First-principles data

At the r2SCAN+rVV10 level, the etch step (*O)3Si(OH) + HF(g) + HF(g) → (*O)3SiF + HF(g) + H2O(g) (HF replacing OH, with a second HF as the proton's relay) on amorphous SiO2 with 1.4 free OH per nm² (at the Si that starts bonded to O at 1.62, O at 1.64, O at 1.64 and O at 1.66 Å, whose 1.62 Å bond breaks, 1.45 nm² cell) (remark: one patch of a glass that a learned potential made; one site of one small amorphous model; other bonds change too; the surface is metastable, as it has a lower form) shows a ΔE_ZPE, adsorbed reactant to TS of -0.07 eV, a zero-point energy correction to the TS energy with respect to the isolated reactants of 0.12 eV and a zero-point energy correction to the reaction energy from separated reactants to separated products of 0.03 eV. According to r2SCAN+rVV10, the etch step (*O)2(*SiH)SiF + HF(g) → (*O)(*SiH)SiF2 + *OH (HF breaking the Si-O back bond; O inserted in two of its back bonds) on H/Si(100)-(2×1) with H-Si-Si-H dimers (simulation cell of 1.18 nm²) has a ΔE_ZPE, adsorbed reactant to TS of -0.07 eV, a zero-point energy correction to the TS energy with respect to the isolated reactants of 0.00 eV, a zero-point energy correction to the adsorption energy prior to reaction of 0.07 eV and a ΔZPE of reaction, from isolated reactants to product of 0.10 eV. At the r2SCAN+rVV10 level, the reaction HfCl4 → HfCl3* + Cl* (dissociative adsorption) on clean InP(110) (A = 1.47 nm² per surface cell) shows a change in activation energy on including ZPE, with the adsorbed state as the initial state of 0.00 eV, a ZPE correction to the transition state energy, referenced to the separated reactants of 0.01 eV, a ZPE correction to the adsorption energy of the unreacted adsorbed state of 0.02 eV and a ΔZPE of reaction (separated reactants → product) of 0.02 eV. According to r2SCAN+rVV10, the reaction O-H* + Si2Cl6 → O-Si(SiCl3)Cl2* + HCl (first ligand exchange; SiCl3 = trichlorosilyl) on hydroxylated β-Ga2O3(010), with 5.8 terminal OH and 5.8 bridging OH per nm² (1.37 nm² cell) has a change in activation energy on including ZPE, with the adsorbed state as the initial state of -0.02 eV, a ZPE correction to the transition state energy, referenced to the separated reactants of -0.01 eV, a ZPE correction to the adsorption energy of the unreacted adsorbed state of 0.01 eV and a zero-point energy correction to the reaction energy from the separated reactants to the separated products of -0.12 eV. According to r2SCAN+rVV10, the reaction O-H* + HfCl4 → O-HfCl3* + HCl (first ligand exchange) on hydroxylated α-Al2O3(0001), with 5.1 terminal OH and 5.1 bridging OH per nm² (in-plane supercell area of 1.37 nm²) (remark: other bonds change too) has a change in zero-point energy from the adsorbed initial state to the transition state of -0.16 eV. At the r2SCAN+rVV10 level, the reaction O-GaEt2* + H2O → O-GaEt(OH)* + C2H6 (co-reactant's ligand exchange; following O-H* + GaEt3 → O-GaEt2* + C2H6; the grafted Ga is bonded to two O of the surface) on amorphous InGaZnO4 surface bearing 6.9 OH groups per nm² (A = 1.16 nm² per surface cell) (remark: one patch of a glass that a learned potential made; other bonds change too) shows a change in activation energy on including ZPE, with the adsorbed state as the initial state of -0.09 eV and a ZPE correction to the adsorption energy of the unreacted adsorbed state of 0.10 eV. At the r2SCAN+rVV10 level, the etch step *Mo + *I → MoI(g) (the Mo is an adatom, and takes I from the terrace) on Mo(110) with 0.9 I per nm² on its terrace (1.12 nm² cell) shows a zero-point correction to the activation barrier of -0.01 eV. According to r2SCAN+rVV10, the reaction Si2H6(g) → Si2H5* + H* (dissociative adsorption) at the two atoms of one dimer (bare Si and bare Si) on clean Si(001)-(2×1) with one Sn substituted at the closest like top-layer site that is not bonded to the reaction site (A = 2.36 nm² per surface cell) has a change in activation energy on including ZPE, with the adsorbed state as the initial state of -0.02 eV, a ZPE correction to the transition state energy, referenced to the separated reactants of 0.00 eV, a ZPE correction to the adsorption energy of the unreacted adsorbed state of 0.02 eV and a ΔZPE of reaction (separated reactants → product) of 0.04 eV. According to r2SCAN+rVV10, the etch step (*N)2(*NH)SiF + HCOOH(g) → (*N)2SiF(OCHO)···*NH2 (HCOOH adding across the Si-N back bond (to *NH)) on β-Si3N4(0001) with 6.0 NH2 and 6.0 NH per nm² (1.50 nm² cell) has a ZPE(TS) − ZPE(adsorbed state) of 0.02 eV, a ZPE correction to the transition-state energy (vs. separated reactants) of 0.03 eV, a ZPE correction to the adsorption energy before reaction of 0.01 eV and a ΔZPE of reaction (separated reactants → product) of 0.04 eV. According to r2SCAN+rVV10, the reaction C (second layer) + Si (top layer) → C (top layer) + Si (second layer) (direct exchange between the top two layers; the two bonded atoms swap places directly, with no adatom or vacancy to help) on chlorine-covered silicon (001)-2×1 surface with its in-plane lattice parameter changed by +3.0% (A = 2.51 nm² per surface cell) has a zero-point correction to the activation barrier of -0.02 eV and a zero-point correction to ΔE_rxn of 0.00 eV. At the r2SCAN+rVV10 level, the reaction HfCl4 → HfCl3* + Cl* (dissociative adsorption) on bare rutile TiO2(110) (A = 1.15 nm² per surface cell) (remark: sensitive to the slab's thickness) shows a change in activation energy on including ZPE, with the adsorbed state as the initial state of -0.03 eV, a ZPE correction to the transition state energy, referenced to the separated reactants of 0.01 eV, a ZPE correction to the adsorption energy of the unreacted adsorbed state of 0.04 eV and a ΔZPE of reaction (separated reactants → product) of 0.01 eV. According to r2SCAN+rVV10, the reaction O-H* + InMe3 → O-InMe2* + CH4 (first ligand exchange) on hydroxylated monoclinic ZrO2(-111), with 4.5 bridging OH per nm² (in-plane supercell area of 1.33 nm²) has a change in zero-point energy from the adsorbed initial state to the transition state of -0.13 eV, a ZPE correction to the TS energy (relative to separated reactants) of -0.06 eV and a zero-point energy correction to the reaction energy (separated reactants to separated products) of 0.03 eV.